With r2SCAN+rVV10 with PBEsol's Born charges and ε∞, we obtain for a perovskite (BaTiO3)_8 cell with Bi occupying 1 and Na occupying 1 of the Ba positions (single-domain Cm phase, lowest-energy configuration sampled, clamped at its stress-free lattice, 0 K, pseudocubic axes ordered a ≤ b ≤ c) (remark: this method missed its lab check; functionals give different space groups; seems to include a switch that may be irreversible; the cell is polar, so this may be a frozen ferroelectric's response; its force constants are noisier than usual) an induced polarization along b at 1 MV/cm for the field polarity with the larger response of 13.59 μC/cm² and a stored energy density at 1 MV/cm along the b axis for the softer field polarity of 3.83 J/cm³.
Calculations on Sr-site-substituted SrTiO3 in the perovskite structure (4 Ba per 8 f.u.) (one quasi-random cell, (110) film clamped to the lattice of SrRuO3, space group Cc, pseudocubic axes a ≤ b, single domain at 0 K and fixed strain) with GGA-PBEsol (remark: the same calculation in r2SCAN+rVV10 missed its lab check; functionals give different space groups; for one orientation of the dopants; seems to include a switch that may be irreversible; the cell is polar, so this may be a frozen ferroelectric's response; r2SCAN+rVV10 missed a lab check of how strain shifts anatase's soft mode; omits the quantum motion that keeps real SrTiO3 non-polar) yield a field-induced polarization perpendicular to the film at 1 MV/cm, for the softer field polarity of 59.00 μC/cm² and an electrostatic energy density stored at 1 MV/cm in the dielectrically softer direction along the film normal of 2.28 J/cm³.